Computed values

## tetragonal Cu-Al-Sn compound Cu₁₅Al₄Sn (P4/mmm)
r²SCAN results
400–700 nm absorption cross section per volume of a sphere in water in the small-particle limit: 23 μm²/μm³
700–1350 nm absorption cross section per volume of a sphere in water in the small-particle limit: 2.0 μm²/μm³

## CsFe2Br8 (C2/m)
r²SCAN+U+rVV10 results
electronic DOS at the Fermi energy: 0.12 per eV per atom

## tetragonal nickel gallium arsenide (Ni₁₂GaAs₃) (P4/mmm)
r²SCAN results
E_form: -0.2 eV per atom

## V3MnAl2 (P4mm)
r²SCAN results
E_form: -0.3 eV per atom